First-principles data

With r2SCAN+rVV10, we obtain for the (11-20) face of Gd6FeBi2 (P-62m) (top layer Gd, then 2 Gd) a workfunction of 3.22 eV.
Calculations on the (112) surface of ErPt2Si2 (P4/nmm) (ending in PtSi over Er2Pt2Si2) with r2SCAN yield a workfunction of 4.32 eV.
With r2SCAN, we obtain for the (101) surface of θ-CuAl2 (I4/mcm) (ending in Al over Cu) a workfunction of 4.62 eV.
Calculations on the (110) surface of antiperovskite Mn3RhN (Pm-3m) (ending in 2 Mn over MnRhN) with r2SCAN yield a workfunction of 3.83 eV.
With r2SCAN, we obtain for the (101) face of Sc4MgRh5 (P4/mmm) (top layer ScRh, then ScRh and MgRh) a workfunction of 3.30 eV.
With r2SCAN+rVV10, we obtain for the (101) surface of BeCdSn2As4 (I-4) (ending in half a plane of Cd over As) a workfunction of 4.80 eV.
Calculations on the (001) face of Sc3Pt2Au (P4/mmm) (top layer Au, then Sc) with r2SCAN yield a workfunction of 4.52 eV.
Calculations on the (111) face of SrPtGe (P213) (top layer 3 Ge, then Pt) with r2SCAN yield a workfunction of 4.35 eV.
Calculations on the (001) face of La6SnP4 (Cmcm) (top layer LaSn, then La) with r2SCAN+rVV10 yield a workfunction of 2.93 eV.
Calculations on the (10-1) surface of NbS3-HP (P21/m) (ending in S over 2 S) with r2SCAN+rVV10 yield a workfunction of 5.09 eV.
Calculations on the (100) face of Y3Co2Ge3 (Cmcm) (top layer Y3Co2Ge3, then Y3Co2Ge3) with r2SCAN yield a workfunction of 3.87 eV.
With r2SCAN, we obtain for the (001) face of ZrCuSi (Pnma) (top layer Cu, then Si) a workfunction of 4.50 eV.
With r2SCAN, we obtain for the (0001) surface of TmCuSi (P63/mmc) (ending in CuSi over Tm) a workfunction of 5.03 eV.
With r2SCAN, we obtain for the (100) face of AuIn2 (P21/m) (top layer In, then In and Au) a workfunction of 4.04 eV.
With r2SCAN, we obtain for the (100) face of Ca3Ir4Si4 (I-43m) (top layer half a layer of Ca, then 2 Ir) a workfunction of 2.67 eV.
Calculations on the (10-11) surface of YAg2Zn3 (P6/mmm) (ending in YZn2 over Ag) with r2SCAN yield a workfunction of 3.63 eV.